DFT results

monoclinic AgCuGa₂Te₃Se in Cm, No. 8 was studied in DFT-r2SCAN, where its energy difference ΔE with respect to the P1 arrangement having 67% dissimilar-atom pairs equals 17.87 meV per atom. triclinic Zn₅Te₂SSe₂ in P1, No. 1 (P1 order with 39% unlike pairs) was studied in DFT-HSE06, where its energy difference ΔE with respect to the P1 arrangement having 67% dissimilar-atom pairs equals 1.370 meV per atom.